Calculated properties

Formula  System  Theory  Remark  C_Q (e²qQ/h) of ⁶⁷Zn [MHz]
low-density non-crystalline InGaZnO₄ (mass density 4.75 g/cm³)  Zn atom (bonded to 4 O; 3.26 Å from the defect) at an O vacancy (charge 0; the missing O was bonded to 1 In and 2 Ga; nearest metals Ga at 1.5 Å, In at 1.9 Å, Ga at 2.7 Å, Zn at 3.2 Å and Zn at 3.3 Å)  HSE06 on r2SCAN geometries  such values missed their lab check; a learned potential made the glass  22.7